Computed values

r2SCAN+rVV10 predicts that the ligand transfer O* + COCl2 → O-COCl* + Cl*, which hands Cl to a top Al atom (originally bonded to 3 O) on bare a-Al2O3 slab (1.11 nm² supercell) (remark: one patch of a glass that a learned potential made; the saddle covers only a later part of the step) has a r(Cl-Al) at the TS, bond formed of 3.45 Å, a r(C-O) at the TS, bond formed of 1.34 Å, a carbon-chlorine distance in the transition-state geometry, for the bond that breaks of 2.32 Å and a lower bound on the imaginary frequency of the transition state of 208 cm⁻¹.